Relaxed structures from a DFT study of the etch step *Ta + *OH + HF(g) + NH3(g) → *Ta-F + H2O(g) + NH3(g) (HF turning OH into H2O, with NH3 as the proton's relay) on amorphous Ta2O5 with 4.7 OH per nm²

They can include metastable forms, forms that only their symmetry keeps from distorting, and reference structures, such as a clean host or a free molecule. Many lattices were held, and may come from another functional. Learned potentials proposed many of the starting structures, and made any amorphous part.

A slab (1 F, 16 H, 1 N, 66 O and 24 Ta atoms), relaxed in r2SCAN+rVV10 with the first 49 atoms held:
108
Lattice="11.1278 0 0 -0.443 11.4116 0 0 0 27.5" pbc="T T F"
H 3.724 9.519 6
H 2.882 7.387 6.176
O 2.842 9.295 6.318
O 2.924 6.495 6.567
H 0.595 9.244 6.573
H 1.854 0.684 7.546
O 0.745 9.534 7.479
H 6.773 5.905 7.679
O 9.882 7.999 7.74
O 7.698 6.181 7.752
O 4.599 10.291 7.785
O 2.536 0.328 8.125
O 4.84 5.154 8.054
Ta 2.679 9.712 8.248
Ta 3.183 6.081 8.387
O 7.596 0.341 8.471
O 9.711 10.951 8.577
H 5.228 4.593 8.747
O 1.61 5.16 8.701
O 10.525 2.332 8.774
O 10.202 5.142 8.752
Ta 9.133 6.652 8.841
O 3.209 7.957 8.753
Ta 5.841 0.005 9.033
O 1.934 2.64 8.963
Ta 10.502 9.309 9.037
O 4.866 1.625 9.154
Ta 9.224 1.087 9.33
Ta 0.371 3.85 9.551
O 7.918 2.576 9.663
O 1.227 9.525 9.707
Ta 3.028 1.444 9.814
O 8.508 8.423 9.819
O 3.427 10.754 9.916
O -0.254 7.551 10.129
O 3.652 5.793 10.381
O 8.093 5.995 10.474
O 5.946 4.169 10.618
O 5.814 10.594 10.649
Ta 7.89 4.029 10.814
O 9.86 3.814 10.904
O 9.649 0.663 11.041
O 5.704 8.032 10.97
O 10.435 9.963 11.014
O 1.763 1.004 11.234
O 3.557 2.826 11.165
O 1.224 3.877 11.188
Ta 7.494 7.897 11.373
O 2.809 8.551 11.393
Ta 0.812 8.452 11.537
Ta 4.337 4.605 11.555
Ta 4.382 9.515 11.608
Ta 0.226 0.006 12.22
O 1.218 6.768 12.423
O 7.702 9.412 12.472
O 3.773 11.199 12.519
O -0.056 2.03 12.566
O 7.985 3.524 12.578
Ta 1.935 2.708 12.717
O 10.228 8.115 12.719
O 1.002 9.996 12.717
O 5.408 5.43 12.924
Ta 10.012 3.594 12.998
O 2.923 4.595 12.981
O 9.996 5.445 12.971
O 7.715 6.821 13.003
O 4.845 8.984 13.332
O 3.548 2.277 13.697
O 9.697 11.107 13.697
O 1.612 0.863 13.766
O 0.785 3.917 13.836
Ta 1.731 5.828 13.989
Ta 3.466 0.354 14.091
Ta 9.625 7.018 14.056
O 3.08 7.134 14.199
Ta 8.179 10.173 14.166
O 6.702 11.343 14.257
Ta 6.537 5.875 14.366
O 9.308 3.221 14.709
O 0.131 6.641 14.973
O 8.656 8.497 14.969
O 2.914 10.033 14.999
Ta 4.03 8.5 15.124
O 8.408 5.688 15.157
O 5.688 7.195 15.275
O 6.365 4.306 15.41
O 4.802 0.785 15.472
O 2.212 5.264 15.882
H 2.886 4.578 15.963
Ta 6.528 0.393 16.084
Ta 8.137 3.798 16.119
O 5.446 9.674 16.088
O 7.99 10.787 16.179
O 7.303 2.082 16.355
H 6.156 9.096 16.4
H -0.07 6.039 16.531
H 2.982 6.847 16.685
O 3.347 7.753 16.755
H 8.416 10.405 16.951
F 9.617 3.248 17.256
H -0.02 4.613 17.414
N 10.868 5.605 17.475
H 7.311 5.678 17.62
O 7.986 4.994 17.699
H 9.859 5.638 17.718
O 6.291 0.082 17.965
H 0.318 6.063 18.172
H 5.408 10.709 18.303

A slab (1 F, 16 H, 1 N, 66 O and 24 Ta atoms), relaxed in r2SCAN+rVV10 with the first 49 atoms held:
108
Lattice="11.1278 0 0 -0.443 11.4116 0 0 0 27.5" pbc="T T F"
H 3.724 9.519 6
H 2.882 7.387 6.176
O 2.842 9.295 6.318
O 2.924 6.495 6.567
H 0.595 9.244 6.573
H 1.854 0.684 7.546
O 0.745 9.534 7.479
H 6.773 5.905 7.679
O 9.882 7.999 7.74
O 7.698 6.181 7.752
O 4.599 10.291 7.785
O 2.536 0.328 8.125
O 4.84 5.154 8.054
Ta 2.679 9.712 8.248
Ta 3.183 6.081 8.387
O 7.596 0.341 8.471
O 9.711 10.951 8.577
H 5.228 4.593 8.747
O 1.61 5.16 8.701
O 10.525 2.332 8.774
O 10.202 5.142 8.752
Ta 9.133 6.652 8.841
O 3.209 7.957 8.753
Ta 5.841 0.005 9.033
O 1.934 2.64 8.963
Ta 10.502 9.309 9.037
O 4.866 1.625 9.154
Ta 9.224 1.087 9.33
Ta 0.371 3.85 9.551
O 7.918 2.576 9.663
O 1.227 9.525 9.707
Ta 3.028 1.444 9.814
O 8.508 8.423 9.819
O 3.427 10.754 9.916
O -0.254 7.551 10.129
O 3.652 5.793 10.381
O 8.093 5.995 10.474
O 5.946 4.169 10.618
O 5.814 10.594 10.649
Ta 7.89 4.029 10.814
O 9.86 3.814 10.904
O 9.649 0.663 11.041
O 5.704 8.032 10.97
O 10.435 9.963 11.014
O 1.763 1.004 11.234
O 3.557 2.826 11.165
O 1.224 3.877 11.188
Ta 7.494 7.897 11.373
O 2.809 8.551 11.393
Ta 0.807 8.432 11.546
Ta 4.33 4.612 11.552
Ta 4.38 9.512 11.611
Ta -0.202 11.407 12.216
O 1.209 6.772 12.43
O 7.694 9.402 12.5
O 3.782 11.2 12.522
O -0.048 2.024 12.582
O 7.987 3.488 12.569
Ta 1.943 2.725 12.721
O 10.179 8.112 12.706
O 0.994 9.981 12.727
O 5.363 5.55 12.866
Ta 9.994 3.56 13.017
O 2.916 4.599 12.96
O 9.95 5.412 12.996
O 7.701 6.818 12.994
O 4.839 8.977 13.34
O 3.576 2.294 13.682
O 9.714 11.088 13.705
O 1.644 0.865 13.769
O 0.783 3.922 13.855
Ta 1.742 5.83 14.028
Ta 3.499 0.389 14.091
Ta 9.65 6.994 14.059
O 3.069 7.149 14.243
Ta 8.21 10.147 14.183
Ta 6.504 5.918 14.313
O 6.755 11.342 14.285
O 9.28 3.177 14.73
O 0.133 6.658 14.935
O 8.676 8.475 15.037
O 2.948 10.074 15.022
O 6.368 4.207 15.131
Ta 4.033 8.521 15.144
O 8.338 5.738 15.185
O 5.678 7.193 15.312
O 4.867 0.821 15.472
O 2.313 5.283 15.847
Ta 6.568 0.397 16.101
Ta 8.035 3.833 16.052
O 5.473 9.699 16.091
O 8.028 10.784 16.205
H 1.791 4.625 16.318
O 7.408 2.07 16.434
H 6.17 9.113 16.411
H 2.996 6.906 16.771
H 8.539 7.514 16.841
O 3.376 7.807 16.793
H 8.511 10.5 16.983
F 9.531 4.22 17.207
H 6.215 4.954 17.547
H 9.579 6.408 17.515
O 7.169 4.844 17.627
H 7.935 6.112 17.725
N 8.702 6.914 17.665
O 6.317 0.082 17.984
H 5.37 10.738 18.299
H 8.762 7.463 18.516

A slab (1 F, 16 H, 1 N, 66 O and 24 Ta atoms), relaxed in r2SCAN+rVV10 with the first 49 atoms held:
108
Lattice="11.1278 0 0 -0.443 11.4116 0 0 0 27.5" pbc="T T F"
H 3.724 9.519 6
H 2.882 7.387 6.176
O 2.842 9.295 6.318
O 2.924 6.495 6.567
H 0.595 9.244 6.573
H 1.854 0.684 7.546
O 0.745 9.534 7.479
H 6.773 5.905 7.679
O 9.882 7.999 7.74
O 7.698 6.181 7.752
O 4.599 10.291 7.785
O 2.536 0.328 8.125
O 4.84 5.154 8.054
Ta 2.679 9.712 8.248
Ta 3.183 6.081 8.387
O 7.596 0.341 8.471
O 9.711 10.951 8.577
H 5.228 4.593 8.747
O 1.61 5.16 8.701
O 10.525 2.332 8.774
O 10.202 5.142 8.752
Ta 9.133 6.652 8.841
O 3.209 7.957 8.753
Ta 5.841 0.005 9.033
O 1.934 2.64 8.963
Ta 10.502 9.309 9.037
O 4.866 1.625 9.154
Ta 9.224 1.087 9.33
Ta 0.371 3.85 9.551
O 7.918 2.576 9.663
O 1.227 9.525 9.707
Ta 3.028 1.444 9.814
O 8.508 8.423 9.819
O 3.427 10.754 9.916
O -0.254 7.551 10.129
O 3.652 5.793 10.381
O 8.093 5.995 10.474
O 5.946 4.169 10.618
O 5.814 10.594 10.649
Ta 7.89 4.029 10.814
O 9.86 3.814 10.904
O 9.649 0.663 11.041
O 5.704 8.032 10.97
O 10.435 9.963 11.014
O 1.763 1.004 11.234
O 3.557 2.826 11.165
O 1.224 3.877 11.188
Ta 7.494 7.897 11.373
O 2.809 8.551 11.393
Ta 0.808 8.43 11.547
Ta 4.33 4.613 11.553
Ta 4.381 9.51 11.612
Ta -0.202 11.406 12.216
O 1.214 6.765 12.42
O 7.696 9.409 12.484
O 3.78 11.198 12.522
O -0.043 2.025 12.576
O 7.997 3.49 12.57
Ta 1.95 2.72 12.721
O 10.193 8.106 12.717
O 0.995 9.982 12.727
O 5.367 5.555 12.863
Ta 10.014 3.577 12.988
O 2.919 4.594 12.961
O 9.944 5.422 13.012
O 7.706 6.824 13.001
O 4.842 8.977 13.341
O 3.578 2.287 13.682
O 9.71 11.1 13.7
O 1.64 0.867 13.771
O 0.782 3.923 13.848
Ta 1.745 5.836 14.025
Ta 3.492 0.38 14.092
Ta 9.648 7.016 14.086
O 3.078 7.146 14.233
Ta 8.198 10.164 14.17
Ta 6.504 5.922 14.312
O 6.737 11.354 14.273
O 9.292 3.168 14.722
O 0.145 6.666 14.926
O 8.657 8.495 15.007
O 2.941 10.066 15.018
O 6.359 4.21 15.126
Ta 4.032 8.518 15.146
O 8.338 5.723 15.201
O 5.669 7.183 15.318
O 4.851 0.809 15.476
O 2.312 5.288 15.846
Ta 8.057 3.815 15.995
Ta 6.557 0.393 16.097
O 5.474 9.69 16.09
O 8.021 10.795 16.191
H 1.764 4.669 16.34
O 7.382 2.08 16.408
H 6.169 9.105 16.416
H 2.968 6.91 16.765
O 3.359 7.806 16.786
H 8.476 10.445 16.961
H 8.376 7.533 17.076
F 9.381 4.134 17.324
H 6.082 5.056 17.444
O 7.007 4.852 17.633
H 7.515 5.754 17.847
H 9.374 6.543 17.906
N 8.453 6.974 17.926
O 6.312 0.088 17.979
H 5.378 10.746 18.316
H 8.416 7.589 18.732

A slab (1 F, 16 H, 1 N, 66 O and 24 Ta atoms), relaxed in r2SCAN+rVV10 with the first 49 atoms held:
108
Lattice="11.1278 0 0 -0.443 11.4116 0 0 0 27.5" pbc="T T F"
H 3.724 9.519 6
H 2.882 7.387 6.176
O 2.842 9.295 6.318
O 2.924 6.495 6.567
H 0.595 9.244 6.573
H 1.854 0.684 7.546
O 0.745 9.534 7.479
H 6.773 5.905 7.679
O 9.882 7.999 7.74
O 7.698 6.181 7.752
O 4.599 10.291 7.785
O 2.536 0.328 8.125
O 4.84 5.154 8.054
Ta 2.679 9.712 8.248
Ta 3.183 6.081 8.387
O 7.596 0.341 8.471
O 9.711 10.951 8.577
H 5.228 4.593 8.747
O 1.61 5.16 8.701
O 10.525 2.332 8.774
O 10.202 5.142 8.752
Ta 9.133 6.652 8.841
O 3.209 7.957 8.753
Ta 5.841 0.005 9.033
O 1.934 2.64 8.963
Ta 10.502 9.309 9.037
O 4.866 1.625 9.154
Ta 9.224 1.087 9.33
Ta 0.371 3.85 9.551
O 7.918 2.576 9.663
O 1.227 9.525 9.707
Ta 3.028 1.444 9.814
O 8.508 8.423 9.819
O 3.427 10.754 9.916
O -0.254 7.551 10.129
O 3.652 5.793 10.381
O 8.093 5.995 10.474
O 5.946 4.169 10.618
O 5.814 10.594 10.649
Ta 7.89 4.029 10.814
O 9.86 3.814 10.904
O 9.649 0.663 11.041
O 5.704 8.032 10.97
O 10.435 9.963 11.014
O 1.763 1.004 11.234
O 3.557 2.826 11.165
O 1.224 3.877 11.188
Ta 7.494 7.897 11.373
O 2.809 8.551 11.393
Ta 4.328 4.616 11.559
Ta 0.809 8.432 11.551
Ta 4.377 9.515 11.603
Ta 0.225 0.005 12.214
O 1.234 6.772 12.432
O -0.051 2.042 12.545
O 7.716 9.413 12.455
O 3.748 11.191 12.499
O 8.006 3.508 12.594
Ta 1.948 2.718 12.709
O 10.216 8.109 12.728
O 1.005 10.001 12.715
O 5.368 5.548 12.881
Ta 10.029 3.594 12.992
O 2.924 4.585 12.961
O 9.958 5.438 12.989
O 7.702 6.829 13.004
O 4.829 9.004 13.346
O 3.556 2.248 13.667
O 9.698 11.119 13.696
O 1.579 0.877 13.771
O 0.793 3.925 13.846
Ta 1.726 5.815 14.037
Ta 3.414 0.335 14.061
Ta 9.645 7.019 14.086
Ta 8.194 10.155 14.156
O 6.67 11.27 14.198
Ta 6.473 5.979 14.338
O 3.073 7.127 14.264
O 9.425 3.188 14.771
O 0.139 6.649 14.929
O 8.649 8.49 14.97
O 2.856 10.031 14.993
Ta 3.997 8.522 15.123
O 8.322 5.687 15.165
O 6.239 4.343 15.29
O 5.676 7.295 15.287
O 4.744 0.753 15.458
O 2.315 5.271 15.841
Ta 7.993 3.784 15.861
Ta 6.474 0.338 15.998
O 7.294 2.035 16.068
O 5.377 9.722 16.158
O 7.964 10.769 16.15
H 1.826 4.606 16.335
H 6.036 9.136 16.552
O 3.394 7.862 16.836
H 3.022 6.96 16.852
H 8.36 10.347 16.918
O 8.426 4.04 17.653
O 6.394 0.261 17.94
H 8.15 3.356 18.315
H 3.999 9.224 18.386
H 5.348 10.989 18.428
H 7.052 1.311 18.68
F 7.537 2.054 19.145
N 4.295 9.934 19.061
H 3.459 10.439 19.335
H 4.623 9.445 19.887

A slab (1 F, 16 H, 1 N, 66 O and 24 Ta atoms), relaxed in r2SCAN+rVV10 with the first 49 atoms held:
108
Lattice="11.1278 0 0 -0.443 11.4116 0 0 0 27.5" pbc="T T F"
H 3.724 9.519 6
H 2.882 7.387 6.176
O 2.842 9.295 6.318
O 2.924 6.495 6.567
H 0.595 9.244 6.573
H 1.854 0.684 7.546
O 0.745 9.534 7.479
H 6.773 5.905 7.679
O 9.882 7.999 7.74
O 7.698 6.181 7.752
O 4.599 10.291 7.785
O 2.536 0.328 8.125
O 4.84 5.154 8.054
Ta 2.679 9.712 8.248
Ta 3.183 6.081 8.387
O 7.596 0.341 8.471
O 9.711 10.951 8.577
H 5.228 4.593 8.747
O 1.61 5.16 8.701
O 10.525 2.332 8.774
O 10.202 5.142 8.752
Ta 9.133 6.652 8.841
O 3.209 7.957 8.753
Ta 5.841 0.005 9.033
O 1.934 2.64 8.963
Ta 10.502 9.309 9.037
O 4.866 1.625 9.154
Ta 9.224 1.087 9.33
Ta 0.371 3.85 9.551
O 7.918 2.576 9.663
O 1.227 9.525 9.707
Ta 3.028 1.444 9.814
O 8.508 8.423 9.819
O 3.427 10.754 9.916
O -0.254 7.551 10.129
O 3.652 5.793 10.381
O 8.093 5.995 10.474
O 5.946 4.169 10.618
O 5.814 10.594 10.649
Ta 7.89 4.029 10.814
O 9.86 3.814 10.904
O 9.649 0.663 11.041
O 5.704 8.032 10.97
O 10.435 9.963 11.014
O 1.763 1.004 11.234
O 3.557 2.826 11.165
O 1.224 3.877 11.188
Ta 7.494 7.897 11.373
O 2.809 8.551 11.393
Ta 4.323 4.615 11.558
Ta 0.816 8.398 11.56
Ta 4.374 9.519 11.604
Ta -0.207 11.403 12.203
O 1.221 6.752 12.41
O -0.059 2.035 12.54
O 7.716 9.418 12.453
O 3.73 11.217 12.474
O 8 3.506 12.593
Ta 1.934 2.726 12.711
O 10.21 8.12 12.744
O 1.014 9.996 12.717
O 5.367 5.542 12.891
Ta 10.03 3.589 12.985
O 2.925 4.591 12.964
O 9.935 5.44 12.995
O 7.698 6.841 13.01
O 4.833 9.057 13.354
O 3.532 2.262 13.711
O 9.714 11.103 13.702
O 1.57 0.88 13.762
O 0.772 3.932 13.816
Ta 3.395 0.328 14.041
Ta 1.748 5.814 14.087
Ta 9.663 7.01 14.091
Ta 8.217 10.139 14.149
O 3.024 7.243 14.177
O 6.692 11.288 14.188
Ta 6.469 6 14.334
O 9.415 3.177 14.767
O 0.155 6.646 14.945
O 8.655 8.483 14.977
O 2.845 10.075 15.03
Ta 3.966 8.539 15.131
O 8.315 5.691 15.168
O 6.235 4.356 15.295
O 5.657 7.319 15.269
O 4.769 0.767 15.422
O 2.397 5.23 15.75
Ta 7.999 3.795 15.854
Ta 6.49 0.333 15.95
H 4.353 2.988 16.039
O 7.267 2.048 16.091
O 7.966 10.761 16.145
H 2.963 4.498 16.231
O 5.361 9.756 16.219
H 6.026 9.145 16.564
N 3.873 3.404 16.833
H 2.959 6.902 16.771
O 3.349 7.795 16.773
H 8.37 10.335 16.906
H 3.396 2.659 17.33
H 4.586 3.777 17.451
O 8.425 4.075 17.642
O 6.429 0.358 17.96
H 8.081 3.457 18.334
H 5.557 11.068 18.459
H 6.93 1.491 18.71
F 7.269 2.297 19.187

A slab (1 F, 16 H, 1 N, 66 O and 24 Ta atoms), relaxed in r2SCAN+rVV10 with the first 49 atoms held:
108
Lattice="11.1278 0 0 -0.443 11.4116 0 0 0 27.5" pbc="T T F"
H 3.724 9.519 6
H 2.882 7.387 6.176
O 2.842 9.295 6.318
O 2.924 6.495 6.567
H 0.595 9.244 6.573
H 1.854 0.684 7.546
O 0.745 9.534 7.479
H 6.773 5.905 7.679
O 9.882 7.999 7.74
O 7.698 6.181 7.752
O 4.599 10.291 7.785
O 2.536 0.328 8.125
O 4.84 5.154 8.054
Ta 2.679 9.712 8.248
Ta 3.183 6.081 8.387
O 7.596 0.341 8.471
O 9.711 10.951 8.577
H 5.228 4.593 8.747
O 1.61 5.16 8.701
O 10.525 2.332 8.774
O 10.202 5.142 8.752
Ta 9.133 6.652 8.841
O 3.209 7.957 8.753
Ta 5.841 0.005 9.033
O 1.934 2.64 8.963
Ta 10.502 9.309 9.037
O 4.866 1.625 9.154
Ta 9.224 1.087 9.33
Ta 0.371 3.85 9.551
O 7.918 2.576 9.663
O 1.227 9.525 9.707
Ta 3.028 1.444 9.814
O 8.508 8.423 9.819
O 3.427 10.754 9.916
O -0.254 7.551 10.129
O 3.652 5.793 10.381
O 8.093 5.995 10.474
O 5.946 4.169 10.618
O 5.814 10.594 10.649
Ta 7.89 4.029 10.814
O 9.86 3.814 10.904
O 9.649 0.663 11.041
O 5.704 8.032 10.97
O 10.435 9.963 11.014
O 1.763 1.004 11.234
O 3.557 2.826 11.165
O 1.224 3.877 11.188
Ta 7.494 7.897 11.373
O 2.809 8.551 11.393
Ta 0.814 8.429 11.545
Ta 4.326 4.613 11.555
Ta 4.382 9.51 11.616
Ta -0.214 11.404 12.222
O 1.224 6.753 12.4
O -0.04 2.028 12.549
O 7.71 9.394 12.478
O 3.758 11.194 12.51
O 8.012 3.508 12.587
Ta 1.956 2.707 12.713
O 10.223 8.103 12.723
O 1.001 9.989 12.724
O 5.368 5.534 12.886
Ta 10.051 3.595 12.959
O 2.923 4.585 12.955
O 9.955 5.434 12.997
O 7.707 6.812 13.004
O 4.822 8.984 13.35
O 3.566 2.264 13.678
O 9.688 11.115 13.694
O 1.607 0.872 13.771
O 0.789 3.919 13.842
Ta 1.742 5.834 14.016
Ta 3.45 0.347 14.08
Ta 9.654 7.028 14.085
O 3.063 7.154 14.224
Ta 8.185 10.167 14.193
O 6.634 11.267 14.2
Ta 6.492 5.959 14.323
O 9.39 3.139 14.729
O 0.15 6.653 14.924
O 8.64 8.478 14.959
O 2.896 10.05 15.023
O 6.289 4.267 15.224
O 8.336 5.67 15.183
Ta 4.004 8.517 15.156
O 5.675 7.251 15.281
O 4.808 0.78 15.446
Ta 8.02 3.752 15.838
O 2.353 5.267 15.815
Ta 6.523 0.33 16.028
O 7.958 10.779 16.145
O 5.413 9.697 16.167
O 7.362 2.03 16.293
H 1.936 4.532 16.274
H 6.113 9.124 16.51
H 2.997 6.855 16.766
O 3.358 7.764 16.778
H 8.553 10.733 16.968
O 8.616 4.172 17.61
H 8.958 5.046 17.826
O 6.304 0.196 17.969
F 9.323 10.947 18.208
H 5.427 10.842 18.356
H 9.289 0.448 18.67
H 8.798 2.339 18.741
H 7.635 1.181 18.954
N 8.607 1.432 19.165
H 8.722 1.516 20.168
